Computed values

Within ωB97X-D3(BJ), the transition state of the gas-phase protolysis MoCp2Cl2 + N2H4 → Mo(NH2NH)Cp2Cl + HCl (singlet path, step 2 of 2) is found to have a magnitude of the imaginary frequency of 234 cm-1 and a total Hirshfeld charge on the first reactant's atoms of 0.12 e.
Within DFT-HSE06, an Al-for-Ti substitution in rutile titanium(IV) oxide (space group P4₂/mnm) (spin magnetic moments of 2 and 1 μB in charge states +1 and 0, respectively) (remark: depends on the cell's size; such values missed their lab check) is found to have an effective phonon energy (charge +1, along the +1/0 configuration coordinate) of 24 meV, a relaxation energy (charge 0, from the geometry of charge +1) of 1.41 eV, a Huang Rhys factor (charge 0, from the geometry of charge +1) of 45 and an effective phonon energy (charge 0, along the +1/0 configuration coordinate) of 27 meV.
Within DFT-r2SCAN, an additional Ir atom in organosilicate glass (SiCOH) with a 25% fraction of CH₂ bridging groups (total cell charge -1, mean over cells of the lowest-energy site) (remark: the glass is a bond-switching model) is found to have a Bader charge of Ir of -1.12 e and a net spin moment of 0.0 μB.
Interstitial Li at the (110) antiphase boundary in GaSb (gallium(III) antimonide) (space group F4̄3m) (+1 charge state, referenced to its preferred site in the bulk) was studied in PBEsol on rescaled r2SCAN geometries (VASP) (remark: not checked against measurements), where its site energy (1.1 Å from the fault's middle, beside 3 Ga and 1 Sb) equals 0.015 eV and its site energy (3.2 Å from the fault's middle, beside 4 Ga and 6 Sb) equals -0.042 eV.